Calculated properties

1. Ba1 Ge2 Ni3 in P6₃/mmc: DFT (r2SCAN) real part of the dielectric constant at a wavelength of 633 nm -1.3, ε2 at 633 nm 11
2. MgAg2Ga3 in Cmmm: DFT (r2SCAN) real part of the dielectric constant at a wavelength of 633 nm -33, ε2 at 633 nm 16
3. Ca3Rh3Ge8 in C2/m: DFT (r2SCAN) real part of the dielectric constant at a wavelength of 633 nm -0.92, ε2 at 633 nm 22
4. LaPtAl in Pnma: DFT (r2SCAN) real part of the dielectric constant at a wavelength of 633 nm -0.83, ε2 at 633 nm 16